DFT-r2SCAN predicts that Ba5CAs2 (P21) has a formation energy of -0.88 eV/atom. DFT-r2SCAN predicts that GaV2Nb (P42/mmc) has a formation energy of -0.20 eV/atom. DFT-PBEsol gives Ni2Sc5Sb (I4/mcm) a formation energy of -0.57 eV/atom. DFT-r2SCAN predicts that CaSnC2O6 (Pbca) has a magnetic moment of 0.00 μB/atom. r²SCAN+U predicts that LiFeSO4F (P21/c) has a volume of 11.8 Å³/atom. DFT-r2SCAN gives SrTi2H6 (P-1) a formation energy of -0.42 eV/atom. DFT-r2SCAN gives Zr3BN5 (Pbam) a formation energy of -1.61 eV/atom. r²SCAN+rVV10 gives ZrCO4 (P-1) a volume of 12.6 Å³/atom.